First-principles data

Q: What does harmonic transition-state theory on optB88-vdW//rev-vdW-DF2 give for *SiH2N(C(CH3)(NCH3))(CH3) → *Me-amd + *SiH2 over Ru(10-15) (Me-amd: N,N'-dimethylacetamidinate) (remark: the same calculation in rev-vdW-DF2 missed its lab check on barriers; further bonds break past the saddle)?
A: The log10 of the forward rate constant in s⁻¹ at 200 °C is 12.1, the log10 of the forward rate constant in s⁻¹ at 300 °C is 12.4, the log10 of the forward rate constant in s⁻¹ at 400 °C is 12.6 and the lg(k_rev/s⁻¹) at 300 °C, site-normalised, unit coverages is 7.9.

Q: What does harmonic transition-state theory on r2SCAN+rVV10//rev-vdW-DF2 give for the surface reaction CH2C(C)CH* + O* ⟶ CHC(C)CH* + OH* on the Mo(111) slab (remark: the same calculation in rev-vdW-DF2 missed its lab check on barriers)?
A: The log10 of the forward reaction rate per site in s⁻¹ at unit coverages and 200 °C is -3.9, the log10 of the forward reaction rate per site in s⁻¹ at unit coverages and 300 °C is -1.0, the log10 of the forward reaction rate per site in s⁻¹ at unit coverages and 400 °C is 1.1 and the lg(k_rev/s⁻¹) at 300 °C, site-normalised, unit coverages is 2.6.

Task: estimate the harmonic transition-state theory on RPBE//rev-vdW-DF2 result for the elementary step CH3CH2OH* → CH3CHOH* + H* on F-covered Ir(111) with 11.6 preadsorbed F atoms per nm² (1.03 nm² cell).
Answer: log10 of the forward rate constant in s⁻¹ at 200 °C 6.3, log10 of the forward rate constant in s⁻¹ at 300 °C 7.5, log10 of the forward rate constant in s⁻¹ at 400 °C 8.3 and lg(k_rev/s⁻¹) at 300 °C, site-normalised, unit coverages 8.7

Task: estimate the harmonic transition-state theory on rev-vdW-DF2 result for the surface reaction CH3CH(CH)NC(CH3)NCH(CH3)CH3* + O* ⟶ CH3CH(CH)NC(CH3)NCH(CH2)CH3* + OH* on the Co(0001) slab (remark: this method missed its lab check on barriers).
Answer: log10 of the forward reaction rate per site in s⁻¹ at unit coverages and 200 °C -0.1, log10 of the forward reaction rate per site in s⁻¹ at unit coverages and 300 °C 2.1, log10 of the forward reaction rate per site in s⁻¹ at unit coverages and 400 °C 3.6 and lg(k_rev/s⁻¹) at 300 °C, site-normalised, unit coverages 4.1

Task: estimate the harmonic transition-state theory on optB88-vdW//rev-vdW-DF2 result for the reaction CCCC* → 2 C2* on Rh(111) (remark: the same calculation in rev-vdW-DF2 missed its lab check on barriers).
Answer: log10 of the forward rate constant in s⁻¹ at 200 °C -3.4, log10 of the forward rate constant in s⁻¹ at 300 °C -0.5, log10 of the forward rate constant in s⁻¹ at 400 °C 1.5 and lg(k_rev/s⁻¹) at 300 °C, site-normalised, unit coverages 1.7

Task: estimate the harmonic transition-state theory on rev-vdW-DF2 result for the surface reaction AlH2F_ads → AlHF_ads + H_ads on IrAl(110), Al/Ir termination (remark: this method missed its lab check on barriers; a bond is so stretched that an adsorbate may be little more than its pieces).
Answer: log10 of the forward rate constant in s⁻¹ at 200 °C 12.9, log10 of the forward rate constant in s⁻¹ at 300 °C 13.0, log10 of the forward rate constant in s⁻¹ at 400 °C 13.1 and lg(k_rev/s⁻¹) at 300 °C, site-normalised, unit coverages 10.1

Task: estimate the harmonic transition-state theory on rev-vdW-DF2 result for the reaction TiCpCl3* + AlCl3* → TiCpCl2* + AlCl4* on Al-terminated Al3Ti(110) (remark: this method missed its lab check on barriers; a lower path, on which other bonds change too, may exist).
Answer: log10 of the forward reaction rate per site in s⁻¹ at unit coverages and 200 °C 6.1, log10 of the forward reaction rate per site in s⁻¹ at unit coverages and 300 °C 7.0, log10 of the forward reaction rate per site in s⁻¹ at unit coverages and 400 °C 7.7 and lg(k_rev/s⁻¹) at 300 °C, site-normalised, unit coverages 3.5

Q: What does harmonic transition-state theory on rev-vdW-DF2 give for the elementary step MoH2* → MoH* + H* on Si-terminated MoSi2(10-11) (hexagonal phase) (remark: this method missed its lab check on barriers; the surface itself rearranges; an adsorbed atom has sunk below the surface; the barrier may be far too high, as the path may not begin at the reactant's lowest pose)?
A: The log10 of the forward rate constant in s⁻¹ at 200 °C is 9.3, the log10 of the forward rate constant in s⁻¹ at 300 °C is 10.1 and the log10 of the forward rate constant in s⁻¹ at 400 °C is 10.6.